DFT results

Ti-site co-substituted α-PbO₂-type TiO₂ (1 In + 1 Ta, 16-f.u. cell), stress-free, lowest-energy arrangement identified | r²SCAN+rVV10 (remark: this method missed its lab check; the rutile cell can't hold a distortion that may lower it; these methods wrongly put other TiO2 phases below rutile; the α-PbO2-type cell's phonons weren't tested) | energy relative to the rutile phase -35.5 meV per formula unit
Ti-site co-substituted α-PbO₂-type TiO₂ (2 Ga + 1 Mo, 16-f.u. cell), stress-free, lowest-energy arrangement identified | PBEsol (remark: the same calculation in r2SCAN+rVV10 missed its lab check; these methods wrongly put other TiO2 phases below rutile; the α-PbO2-type cell's phonons weren't tested) | energy relative to the rutile phase -16.8 meV per formula unit
α-PbO₂-type TiO₂ co-doped with 1 B on Ti sites and 1 F on O sites in 16 formula units, stress-free, lowest-energy arrangement identified | r²SCAN+rVV10 (remark: this method missed its lab check; the rutile cell can't hold a distortion that may lower it; these methods wrongly put other TiO2 phases below rutile; the α-PbO2-type cell's phonons weren't tested) | energy relative to the rutile phase -2.5 meV per formula unit
anatase TiO₂ supercell of 16 formula units with 1 In and 1 P substituting for Ti, stress-free, lowest-energy arrangement identified | r²SCAN+rVV10 (remark: this method missed its lab check; these methods wrongly put other TiO2 phases below rutile) | energy relative to the rutile phase -12.6 meV per formula unit